Simulation summary

cubic Ir<sub>3</sub>Al (Pm-3m) (on the lattice of Ir3In) was studied in AM05, where its electronic DOS in a window of about ±0.2 eV centered on the Fermi energy equals 1.136 states/eV per atom and its average electron speed at the Fermi level equals 3.109 10⁵ m/s. Within vdW-DF-C09, K2AgF4 (I4/mmm) is found to have an electronic DOS in a window of about ±0.2 eV centered on the Fermi energy of 0.397 states/eV per atom. Ti3Nb2N5 (R-3m) (-3.6% biaxial strain in the (10-10) plane) was studied in PW91, where its electronic DOS in a window of about ±0.2 eV centered on the Fermi energy equals 0.411 states/eV per atom. Within r²SCAN+SOC, bcc Nb (-1.5% biaxial strain in the (001) plane) is found to have an electronic DOS in a window of about ±0.2 eV centered on the Fermi energy of 1.437 states/eV per atom, an average electron speed at the Fermi level of 5.843 10⁵ m/s, a ΔE vs. the undeformed cell of 6.103 meV/atom and an average in-plane stress (tensile positive) of -3.697 GPa.